{"formula": "HfNb5C6", "sg": "C2/m, monoclinic", "case": "N_i", "xc": "r2SCAN", "change in total magnetic moment of the cell on adding one N atom [Bohr magnetons]": 0.00}
{"formula": "Sr2Al3", "sg": "Fdd2, orthorhombic", "case": "N_i", "xc": "r2SCAN", "change in total magnetic moment of the cell on adding one N atom [Bohr magnetons]": -0.62}